Simulation summary

r²SCAN+rVV10 predicts that Be/Ti co-substituted wurtzite GaN with cation-site fractions of 12.5% Be and 12.5% Ti (zero pressure, one Ga₃₆Be₆Ti₆N₄₈ SQS) has a mean Bader charge of N of -1.72 e.